Simulation summary

HexSH adsorbed on bare θ-TaN(0001), ending in Ta, coverage 1.12 per nm², intact
functional: r²SCAN+rVV10
remark: this method missed its lab check; the surface is metastable, as it has a lower form; at best metastable, as a reacted form is lower in r2SCAN+rVV10
adsorption energy (negative if bound): -2.79 eV

amorphous SiO2 with 4.1 OH per nm², C atom (in C4H11O2Si; bonded to 3 H and C) of the adsorbed product of the step O-Si(nPr)(OMe)2* + H2O → O-Si(nPr)(OH)(OMe)* + MeOH (earlier: Si(nPr)(OMe)3 binds at O-H and loses OMe as MeOH), coverage 0.69 per nm²
functional: HSE06 ΔSCF on r²SCAN+rVV10 geometries
remark: not checked against measurements; one small patch, and a learned potential made the glass; the surface is metastable, as it has a lower form; the product may have lower forms
core-level C 1s binding-energy shift (relative to C bonded to 3 H and C in gaseous Si(nPr)(OMe)3): -0.64 eV

wurtzite GaN(0001) sandwiched between short-circuited Ru(0001) electrodes, 8 cation planes thick, hcp Ru strained to fit the film, abrupt single-domain model, planes counted from the interface that the polarization points away from
functional: r²SCAN+rVV10
remark: not checked against measurements
mean cation Bader charge in cation plane 1: 1.59 e
mean cation Bader charge in cation plane 2: 1.62 e
mean cation Bader charge in cation plane 3: 1.62 e
mean cation Bader charge in cation plane 4: 1.62 e
mean cation Bader charge in cation plane 5: 1.62 e
mean cation Bader charge in cation plane 6: 1.62 e

3C-SiC (space group F-43m) doped with 1.5×10²¹ cm⁻³ Ge occupying 3.12% of the C sites, periodic array of neutral dopants, at the undoped r2SCAN lattice, no spin-orbit coupling
functional: r2SCAN
remark: not checked against measurements
number of free carriers per dopant in the host's bands: 0.00

tausonite (SrTiO3), Hf replacing Sr (HfSr), with the pure elements as reservoirs
functional: rev-vdW-DF2 with HSE06 band edges
remark: not checked against measurements
formation energy with Fermi level in mid gap: -1.34 eV
most stable charge with Fermi level in mid gap: 2 e

a-InGaZnO4, O atom (bonded to 2 In and 2 Ga; 3.84 Å from the defect) at interstitial H (charge -1; as a hydroxyl; nearest metals Zn at 2.6 Å, Zn at 2.7 Å, In at 2.7 Å, In at 2.9 Å and Zn at 3.4 Å)
functional: r2SCAN
remark: such values missed their lab check; a learned potential made the glass; it may ionize in a larger cell; metals trap two of the electrons, and in HSE06 such forms are almost never as stable as charge +1
quadrupole coupling C_Q of ¹⁷O: 2.75 MHz
field-gradient asymmetry η: 0.63

reaction AlH2(Cp)* → AlH2* + (Cp)* on Al-terminated RuAl(100)
functional: rev-vdW-DF2
remark: this method puts whole depositions too far uphill
reaction energy (each species adsorbed separately): 0.15 eV

bare Ir(111), surface Ir atom (bonded to 9 Ir, and to Cl and Mo of the adsorbate; 0.1 Å above the adsorbate-free surface's top heavy atom) beside intact adsorbed MoO2Cl2, coverage 0.98 per nm²
functional: r²SCAN ΔSCF on r²SCAN+rVV10 geometries
remark: its lab check passed, but had no case like this; partly dissociated, with a bond stretched by over 18%; at best metastable, as a reacted form is lower
core-level Ir 4f7/2 binding energy (from the Fermi level, calibrated to one measured line): 60.53 eV
core-level Ir 4f7/2 binding-energy shift (relative to the substrate's own line): -0.28 eV
initial-state part of the Ir 4f7/2 shift (relative to the substrate's own line): -0.32 eV
final-state (screening) part of the Ir 4f7/2 shift (relative to the substrate's own line): 0.04 eV

Si-I, As interstitial defect (As_i), charge 0, spin 1/2, about Cs symmetry, nucleus: Si with 4 Si at 2.31 to 2.36 Å, 3.77 Å from the atom with the most spin, mean of 2 alike
functional: r²SCAN on HSE06 geometries
net spin on the atom (in its Voronoi cell): 0.020 electrons

ZrN (Fm-3m), free-standing [110] NW (diameter 0.61 nm), 8 atoms per repeat, as Zr4N4
functional: r2SCAN
remark: magnetic here, unlike the bulk, perhaps spuriously
largest atomic magnetic moment: 0.41 μB
lowest atomic magnetic moment (negative if opposed to the largest): -0.41 μB
net sum of the atomic magnetic moments (per 8-atom cell): 0.00 μB

gaseous GeCl3(OH), name: trichloro(hydroxy)germane
functional: ωB97M-V//ωB97X-D3(BJ)
change in the cation's energy on relaxing from the neutral's geometry: -0.76 eV
change in the anion's energy on relaxing from the neutral's geometry: -1.48 eV

amorphous In-Zn oxide (In:Zn = 1:2), O atom (bonded to 1 In and 2 Zn; to 2 In and 2 Zn without the defect; 3.08 Å from the defect) at interstitial H (charge -1; as H on metal; nearest metals Zn at 1.5 Å, In at 2.2 Å, Zn at 2.5 Å, In at 2.6 Å and Zn at 2.8 Å)
functional: r2SCAN
remark: not checked against measurements; a learned potential made the glass; usually not the lowest form at this charge; includes a lasting rearrangement of the glass; without the cell's charged background, about 0.2 eV higher per unit of positive charge; with the core hole its sign may differ
initial-state O 1s binding-energy shift (relative to its element's mean in the defect-free film): -0.13 eV
initial-state O 1s binding-energy shift (relative to the same atom without the defect): -0.02 eV